DFT-PBEsol gives randomly distributed Si_Ir substitutional defects in iridium (Ir) [Fm-3m, No. 225] (12.0 per 100 lattice sites) a typical distance from Si to the nearest Si of 2.94 Å, a typical distance from Si to the nearest Ir of 2.51 Å and a typical distance from Ir to the nearest Ir of 2.66 Å.

DFT-PBEsol gives randomly distributed Si_Ti substitutional defects in titanium (Ti) [P6₃/mmc, No. 194] (3.1 per 100 lattice sites) a typical distance from Si to the nearest Si of 3.98 Å, a typical distance from Si to the nearest Ti of 2.73 Å and a typical distance from Ti to the nearest Ti of 2.80 Å.